compound  space group  theory  remark  result
U2PS  R-3m, no. 166  DFT (r2SCAN)  -  ε1 at 633 nm 0.49; imaginary part of the dielectric function at 633 nm 8.2
Au3AsS3  R3c, no. 161  hybrid DFT (HSE06)  -  calculated minimum direct energy gap 2.58 eV; calculated band gap including spin-orbit coupling 2.27 eV; calculated minimum direct band gap with spin-orbit coupling 2.51 eV
HfZrIrCu  F-43m, no. 216  DFT (r2SCAN)  metallic, and in good metals electrons carry most of the heat  B/G 4.02; longitudinal speed of sound 4.27 km s⁻¹; transverse elastic wave velocity vt 1.85 km s⁻¹; Debye velocity 2.09 km s⁻¹; Debye temperature (ΘD) 240 K; amorphous limit of the lattice thermal conductivity 0.66 W/m·K
Na2CaF4  I4_1/amd, no. 141  DFT (r2SCAN)  -  Ca quadrupolar coupling constant CQ (absolute value) 4.09 MHz; highest zero-field quadrupole resonance frequency of the Ca nuclei 0.876 MHz; Vzz(F) 1.16 ×10²¹ V/m²; asymmetry parameter η of the F EFG tensor 0.92
TiTa2W3  P4/mmm, no. 123  DFT (r2SCAN)  -  elastic stiffness C11 335 GPa; elastic stiffness C12 182 GPa; elastic stiffness C13 189 GPa; elastic stiffness C33 326 GPa; elastic stiffness C44 57.6 GPa; elastic stiffness C66 61.5 GPa
CsAuS  Cmcm, no. 63  r2SCAN+rVV10  -  shear modulus 8.2 GPa; E 21.6 GPa; ν 0.31; ρ 6.21 g cm⁻³; bulk modulus (K) 19.1 GPa; elastic anisotropy index Aᵁ 4.4
PtTe  P42/mmc  r2SCAN+rVV10  -  nearest-neighbour Pt–Te distance 2.60 angstrom
SrMgPd2Zn  I-4m2  DFT (r2SCAN)  -  calculated Eg 0.0 eV